Computed values

r2SCAN meta-GGA gives CdSSe3Zn3 (Cm) an electron band mass of 0.13 m₀.
DFT (PBEsol) gives ordered Hg0.5Zn0.5O (R-3m) (-0.8% biaxial strain in the (10-10) plane) (remark: doubtful: a label or description may not fit the structure that was computed) an electron band mass of 0.37 m₀.
rVV10 predicts that CO2-III (at 4 GPa) has an electron band mass of 1.29 m₀.
r²SCAN+D3(BJ) gives oxammite (C2H10N2O5) (+2.4% biaxial strain in the (100) plane, other dimensions held) an electron band mass of 1.83 m₀.
r2SCAN meta-GGA predicts that Sr3Ga2As4 (C2/c) (+1.6% biaxial strain in the (100) plane, other dimensions held) has an electron band mass of 0.35 m₀.
r2SCAN meta-GGA gives titanite-type CaGe2O5 (C2/c) an electron band mass of 0.35 m₀.
r2SCAN meta-GGA gives AgIn3P2Te2 (P-4m2) an electron band mass of 0.05 m₀.
r2SCAN meta-GGA predicts that LiBi2NbO6 (lithium bismuth niobium oxide) (R3) has an electron band mass of 1.34 m₀.
HSE06 hybrid DFT gives K2CdSnCl6 (R3) (on the lattice of K2CdSnBr6) (remark: doubtful) an electron band mass of 0.67 m₀.
DFT (PBEsol) predicts that Sr4MgTe5 (strontium magnesium telluride) (I4/mmm) has an electron band mass of 0.35 m₀.
DFT (PBEsol) predicts that Ag2MgSiO4 (I-4) has an electron band mass of 0.35 m₀.
LDA (VWN) gives Na9PTe3 (Pm-3m) an electron band mass of 0.16 m₀.